- dissociation of adsorbed BN into adsorbed B and N on Si-terminated tetragonal MoSi2(112): optB88-vdW//rev-vdW-DF2 (remark: the same calculation in rev-vdW-DF2 missed its lab check; the surface itself rearranges) forward barrier Ea,fwd, referenced to the adsorbed reactant 1.31 eV
- gas-phase dissociative ionization e⁻ + BMe2(NH3) → BMe2 + NH3⁺ + 2 e⁻: CCSD(T)//ωB97X-D3(BJ) (remark: not checked against measurements) thermodynamic threshold energy at 0 K 10.96 eV
- substitutional F at the O site in a-InGaZnO with In:Ga:Zn = 2:3:1, O site originally coordinated by two Ga (1.86, 2.06 Å) and two In (2.20, 2.23 Å), Fermi level at the CBM, relative to ½F2 and ½O2: HISS (remark: a learned potential made the glass; not checked against measurements; one site in one model; includes a lasting rearrangement of the glass) defect formation energy, q = -1 0.46 eV
- SiC (F-43m), O on C's site at the extrinsic stacking fault on (111), charge 0: PBEsol on r2SCAN geometries (remark: not checked against measurements; a lower structure may be missing) ΔE_seg (site adjacent to the fault plane, nearest position, negative = segregation favored) 0.780 eV, minimum segregation energy among sites near the fault, negative if attractive 0.368 eV
- amorphous In-Ga-Zn oxide (In:Ga:Zn = 3:1:2), O atom (bonded to 1 In, 1 Ga and 1 Zn; 3.02 Å from the defect) at interstitial H (charge -1; as H on metal; nearest metals Zn at 1.6 Å, Zn at 1.7 Å, Ga at 3.1 Å, In at 3.3 Å and In at 3.3 Å): r2SCAN meta-GGA (remark: such values missed their lab check; a learned potential made the glass; usually not the lowest form at this charge) ¹⁷O C_Q -3.14 MHz, EFG asymmetry parameter η 0.89
- freestanding (110)-oriented monoclinic ZrO2 (P21/c) thin film with a thickness of 8 cation layers, lateral cell dimensions optimized, as-cut areas used, no adsorbates: HSE06 on r2SCAN+rVV10 geometries (remark: this method missed its lab check; the k-mesh can miss a band edge) IP (bulk VBM, average of both sides) 6.82 eV
- (111)-oriented polar orthorhombic Hf0.5Zr0.5O2 (space group Pca2_1) between short-circuited (0001)-oriented ruthenium electrodes, 6 cation planes thick, ordered alloy, hcp Ru strained to fit the film, abrupt single-domain model, polarization counted from cubic fluorite, with 1/2 O removed for each outermost cation at its top interface, polarized toward the top interface: PBEsol on r2SCAN+rVV10 geometries (remark: not checked against measurements; includes any change in the interface's reconstruction) uncorrected oxygen removal energy at the stoichiometric interface with respect to O2 at 0 K 3.51 eV per O removed
- Si, substitutional Rh, charge state +1, free-carrier scattering neglected, defect concentration 1 × 10²⁰ cm⁻³: PBEsol (partly with r2SCAN force constants) + T-matrix and Boltzmann transport (remark: the same calculation in r2SCAN missed its lab check on dopants that give free carriers; from a small supercell, whose images affect the defect strongly) mean phonon-defect scattering rate τ⁻¹ at 1 THz from the mass perturbation VM alone 0.27 ns⁻¹, mean phonon-defect scattering rate τ⁻¹ at 1.5 THz from the mass perturbation VM alone 1.9 ns⁻¹, mean phonon-defect scattering rate τ⁻¹ at 2 THz from the mass perturbation VM alone 11 ns⁻¹, mean phonon-defect scattering rate τ⁻¹ at 3 THz from the mass perturbation VM alone 170 ns⁻¹, mean phonon-defect scattering rate τ⁻¹ at 4 THz from the mass perturbation VM alone 54 ns⁻¹, mean phonon-defect scattering rate τ⁻¹ at 6 THz from the mass perturbation VM alone 46 ns⁻¹